{"compound": "Cu2MgSr", "space_group": "R3m", "method": "PBEsol", "K0 [GPa]": 39}
{"compound": "Ga3ZrHf5N3", "space_group": "Cm", "method": "PBEsol", "K0 [GPa]": 165}
{"compound": "Ga2Zn2Pt2Ag", "space_group": "R-3m", "method": "PET-MAD-S 1.6 (machine-learned potential)", "K0 [GPa]": 108}
{"compound": "CrVNb4", "space_group": "Amm2", "method": "PBEsol", "K0 [GPa]": 191}
{"compound": "Zn2Au3", "space_group": "Immm", "method": "PBEsol", "K0 [GPa]": 148}
{"compound": "LuTaC2", "space_group": "R-3m", "method": "PET-OMat-S (machine-learned potential)", "K0 [GPa]": 221}
{"compound": "Mn2V3TaTi4", "space_group": "Amm2", "method": "MACE-MPA-0 (machine-learned potential)", "K0 [GPa]": 138}
{"compound": "AlGa2Zr", "space_group": "I-4m2", "method": "PBEsol", "K0 [GPa]": 111}